First-principles data

amorphous SiO₂ with 4.1 OH/nm², (cyclopentadienyl)tris(dimethylamido)hafnium adsorbed on a full inhibitor layer of trimethoxy(propyl)silane (bound by Si(nPr)(OMe)3 + H* → SiC5H13O2* + CH4O; 2.8 per nm²), 1.45 nm² supercell, gas pressure 10 Pa / transition-state theory on HSE06-D3(BJ)//r²SCAN+rVV10 (remark: not checked against measurements; one patch of a glass that a learned potential made; the slab has a lower form; with estimated vibrations) / log10 of the equilibrium site occupancy (fraction of sites) by the intact molecule at 250 °C, neglecting reactions -9.2